Computed values

According to r2SCAN, the Ca-Co-Rh-Sn compound Ca2CoRhSn4 (#38) has a nearest-neighbour Co–Sn distance of 2.65 Å, a nearest-neighbour Rh–Sn distance of 2.73 Å, a nearest-neighbour Ca–Co distance of 3.02 Å and a nearest-neighbour Ca–Rh distance of 3.03 Å. According to r²SCAN+rVV10, Li2BaGeTeS3 (#8) has an effective electron mass at 5° to the a direction of 0.38 m₀, an electron effective mass along the b axis of 0.48 m₀ and a conduction-band effective mass at 5° from the normal to the (001) plane of 0.52 m₀. At the r²SCAN+rVV10 level, the sodium plutonium chloride NaPu5Cl12 (#12) shows a total spin magnetic moment with spin-orbit coupling of 28.32 μB per formula unit. At the r²SCAN+U+rVV10 level, Rb3CdMn2Cl9 (P-3m1) shows a number of electrons in occupied 3p states per Cl atom of 5.7 and a centroid of the occupied Cl 3p PDOS (E_VBM = 0) of -1.89 eV. According to r²SCAN+U, the rubidium potassium plutonium iodide RbK2PuI8 (#2) has a number of electrons in occupied 4p states per Rb atom of 6.0, an EF-referenced center of mass of the occupied Rb 4p partial DOS of -10.76 eV, a number of electrons in occupied 3p states per K atom of 6.0, an EF-referenced center of mass of the occupied K 3p partial DOS of -13.47 eV, a number of electrons in occupied 6d states per Pu atom of 2.3 and a number of electrons in occupied 5f states per Pu atom of 5.3. According to r²SCAN+rVV10, H6Si2O (P212121) has an electric field gradient (EFG) Vzz at oxygen nuclei of 8.99 ×10²¹ V/m², an O-site field-gradient asymmetry parameter of 0.34, an abs(CQ) for O of 5.56 MHz and a highest-frequency O NQR line of 1.63 MHz. According to r2SCAN, Ba3Sr3AgIn2 (P-62m) has a number of electrons in occupied 5p states per Ba atom of 6.0, an EF-referenced center of mass of the occupied Ba 5p partial DOS of -14.39 eV, a number of electrons in occupied 4d states per Ag atom of 9.9, an EF-referenced center of mass of the occupied Ag 4d partial DOS of -5.04 eV, a number of electrons in occupied 5s states per In atom of 1.7 and an EF-referenced center of mass of the occupied In 5s partial DOS of -4.93 eV. At the GW (G0W0 from r²SCAN) level, cubic double perovskite Sr2AlSbO6 shows a theoretical lowest direct bandgap of 5.06 eV, a renormalisation factor Z at the valence-band maximum of 0.79, a quasiparticle renormalization factor Z at the CBM of 0.84, a theoretical SOC-corrected band gap of 5.06 eV and a theoretical smallest direct gap including spin–orbit coupling (SOC) of 5.06 eV. According to r2SCAN, the La-Mg-Cu compound La2Mg3Cu2 (#12) has a CIELAB lightness L* of 84, an a* of -3, a b* coordinate in CIELAB colour space of 4 and a CIE 1976 a,b chroma of 5. According to r2SCAN, Gd3ReO7 (Cmcm) has a number of electrons in occupied 5d states per Gd atom of 1.1, a centroid of the occupied Gd 5d PDOS (E_VBM = 0) of -4.58 eV, a number of electrons in occupied 4f states per Gd atom of 7.1, a centroid of the occupied Gd 4f PDOS (E_VBM = 0) of -4.30 eV, a number of electrons in occupied 5d states per Re atom of 4.3 and a centroid of the occupied Re 5d PDOS (E_VBM = 0) of -4.81 eV. According to r²SCAN+rVV10, the thallium silver tin telluride Tl2Ag2SnTe4 (#42) has an electron DOS effective mass of 0.36 m₀, a 300 K effective density of conduction-band states NC of 5.4e+18 per cm³, a ΔE to next CB of 1.16 eV, a mh of 0.42 m₀, a density of states effective mass of holes of 0.81 m₀ and an effective DOS Nv (T = 300 K) of 1.8e+19 per cm³. According to r²SCAN+rVV10, C4H16Fe3N4Se4 (#15) has a net magnetic moment μ of 0.0 μB/atom. At the r2SCAN level, YPd4 (Imma) shows a plasma energy ħω_p of 3.92 eV, an RMS Fermi velocity of 4.55 ×10⁵ m/s, a ρλ of 16.7 ×10⁻¹⁶ Ω m², a plasma frequency along the direction where it is lowest of 2.95 eV, a maximum Drude plasma frequency of 4.81 eV and a resistivity–mean free path product along the best axis of 10.9 ×10⁻¹⁶ Ω m². At the HSE06 level, the rhodium iridium bromide RhIrBr6 (#5) shows a theoretical bandgap of 2.3 eV. According to r2SCAN, the Y-Pt-Bi compound Y2Pt9Bi (#123) has a ρλ along the worst axis of 23.8 ×10⁻¹⁶ Ω m². According to r2SCAN, K2SnF6 (P42/mnm) has a theoretical bandgap of 6.4 eV.